Calculated properties

At the LAK on r²SCAN geometries level, InN (space group P63mc) with 2.78% Sn occupancy of the In sites (8.9×10²⁰ Sn atoms per cm³) (periodic dopants in the neutral charge state, lattice vectors of the r2SCAN-relaxed undoped host, spin-orbit effects omitted) (remark: not checked against measurements) shows a dopant scattering potential for electrons (rms matrix element times cell volume, between states 0.55 Å⁻¹ apart and 1.44 eV from the band edge) of 37 eV Å³.
At the TASK on r²SCAN geometries level, 4H-SiC (P63mc) with a substitutional Pb concentration of 1.3×10²¹/cm³ (2.78% of Si lattice sites) (neutral dopants periodically arranged on hexagonal sites (4 C neighbors, symmetry 3m), undoped lattice constants from r2SCAN, SOC omitted) (remark: not checked against measurements; another form is close in energy, and other methods may prefer it) shows a dopant scattering potential for electrons (rms matrix element times cell volume, between states 0.79 Å⁻¹ apart and 0.40 eV from the band edge) of 16 eV Å³.
At the TASK on r²SCAN+rVV10 geometries level, 2H-WS₂ (P63/mmc) with 6.25% of the S atoms replaced by Te (2.3×10²¹ cm⁻³) (layered bulk crystal, periodic neutral dopants, pristine r2SCAN+rVV10 cell, no SOC) (remark: not checked against measurements) shows a dopant scattering potential for electrons (rms matrix element times cell volume, between states 1.14 Å⁻¹ apart and 0.01 eV from the band edge) of 14 eV Å³.
At the HSE06 on r²SCAN geometries level, GaAlAs₂ (space group P-4m2) with 6.25% of the As atoms replaced by Se (1.4×10²¹ cm⁻³) (ordered-alloy model without spin-orbit coupling, periodic arrangement of neutral dopant atoms, undoped bulk r2SCAN cell dimensions) (remark: not checked against measurements) shows a dopant scattering potential for electrons (rms matrix element times cell volume, between states 1.11 Å⁻¹ apart and 0.00 eV from the band edge) of 44 eV Å³.
According to r2SCAN meta-GGA, InSb (F-43m) with Si replacing 3.12% of the In atoms (4.5×10²⁰ cm⁻³) (neutral dopants in a periodic supercell, lattice constants fixed at the undoped r2SCAN+rVV10 values, without SOC) (remark: not checked against measurements; the doped cell's gap is inverted) has a dopant scattering potential for electrons (rms matrix element times cell volume, between states 0.83 Å⁻¹ apart and 0.74 eV from the band edge) of 230 eV Å³.
At the LAK on r²SCAN+rVV10 geometries level, hexagonal 2H-MoTe₂ (P63/mmc) with Te sites 1% occupied by Se (2.6×10²⁰ dopants/cm³) (layered bulk crystal, periodic neutral dopants, pristine r2SCAN+rVV10 cell, no SOC) (remark: not checked against measurements) shows a dopant scattering potential for electrons (rms matrix element times cell volume, between states 0.71 Å⁻¹ apart and 0.00 eV from the band edge) of 14 eV Å³.
At the LAK on r²SCAN geometries level, hexagonal GaN (P63mc) with Hf substituting for 6.25% of the Ga atoms (2.7×10²¹ cm⁻³) (periodic dopants in the neutral charge state, lattice vectors of the r2SCAN-relaxed undoped host, spin-orbit effects omitted) (remark: not checked against measurements) shows a dopant scattering potential for electrons (rms matrix element times cell volume, between states 0.61 Å⁻¹ apart and 1.21 eV from the band edge) of 30 eV Å³.
At the LAK on r²SCAN geometries level, hexagonal ZnO (P63mc) with P substituting for 6.25% of the Zn atoms (2.6×10²¹ cm⁻³) (neutral dopants in periodic images, cell of undoped host at r2SCAN, Cs, no SOC) (remark: not checked against measurements) shows a dopant scattering potential for electrons (rms matrix element times cell volume, between states 0.60 Å⁻¹ apart and 1.05 eV from the band edge) of 170 eV Å³.